Computed values

formula & space group & system & functional & remark & result \\
\hline
CaGa2 & R-3m & keeping the CaSi2 lattice & WC & - & density of states N(E) averaged over approximately EF ± 0.2 eV 0.763 states/eV per atom; avg. Fermi velocity vF 5.340 10⁵ m/s \\
GeSSe3Sn & P3m1 & - & DFT-PBEsol & doubtful: the gap is so narrow that the bands may be crossed or inverted & computed direct band gap 0.502 eV \\